Q: What does r2SCAN give for YbZnAlH in #129?
A: The density ρ is 7.24 g/cm3, the energy above the convex hull of competing phases is 50 meV per atom, the atomisation energy per atom is 2.82 eV atom⁻¹ and the density of states at the Fermi energy is 0.55 per eV per atom.

Q: What does r2SCAN give for Ca3Ga4Ge in #140?
A: The density ρ is 4.24 g/cm3, the energy above the convex hull of competing phases is 226 meV per atom, the atomisation energy per atom is 3.11 eV atom⁻¹ and the density of states at the Fermi energy is 0.50 per eV per atom.

Q: What does r2SCAN+rVV10 give for Tl2Cr2O7 in #15?
A: The density ρ is 5.87 g/cm3, the energy above the convex hull of competing phases is -3 meV per atom and the atomisation energy per atom is 4.57 eV atom⁻¹.
As measured, Tl2Cr2O7 (P-1) has a density of 5.5 g/cm³.

Q: What does r2SCAN give for TaZn2 in #227?
A: The density ρ is 11.86 g/cm3, the energy above the convex hull of competing phases is -32 meV per atom, the atomisation energy per atom is 3.76 eV atom⁻¹ and the density of states at the Fermi energy is 0.38 per eV per atom.

Q: What does r2SCAN give for NaAgS in #129?
A: The density ρ is 4.59 g/cm3, the energy above the convex hull of competing phases is 20 meV per atom and the atomisation energy per atom is 3.03 eV atom⁻¹.

Q: What does r2SCAN+rVV10 give for hexagonal tungsten bronze KW3O9 in #191?
A: The density ρ is 6.83 g/cm3, the energy above the convex hull of competing phases is 6 meV per atom, the atomisation energy per atom is 6.36 eV atom⁻¹ and the density of states at the Fermi energy is 0.10 per eV per atom.

Q: What does r2SCAN give for Ca2NiH6 in #139?
A: The density ρ is 2.94 g/cm3, the energy above the convex hull of competing phases is -36 meV per atom, the atomisation energy per atom is 3.08 eV atom⁻¹ and the density of states at the Fermi energy is 0.08 per eV per atom.

Q: What does r2SCAN+rVV10 give for rock-salt CaTe in Fm-3m?
A: The density ρ is 4.35 g/cm3, the energy above the convex hull of competing phases is -998 meV per atom and the atomisation energy per atom is 4.29 eV atom⁻¹.
Experiment gives CaTe (Fm-3m) a density of 4.33 g/cm³ (B1) and a cohesive energy of 3.43 eV per atom (heats of formation).

Task: estimate the r2SCAN+rVV10 result for BrF3 in #19.
Answer: density ρ 3.72 g/cm3, energy above the convex hull of competing phases -31 meV per atom and atomisation energy per atom 2.00 eV atom⁻¹

Q: What does r2SCAN give for Na4In2O in Cmmm?
A: The density ρ is 3.36 g/cm3, the energy above the convex hull of competing phases is 93 meV per atom, the atomisation energy per atom is 2.34 eV atom⁻¹ and the density of states at the Fermi energy is 0.34 per eV per atom.

Task: estimate the r2SCAN result for TcSiP in #36.
Answer: density ρ 6.08 g/cm3, atomisation energy per atom 5.22 eV atom⁻¹ and density of states at the Fermi energy 0.073 per eV per atom

Q: What does r2SCAN give for NaLi2PS4 in #33?
A: The density ρ is 1.81 g/cm3, the energy above the convex hull of competing phases is 28 meV per atom and the atomisation energy per atom is 3.49 eV atom⁻¹.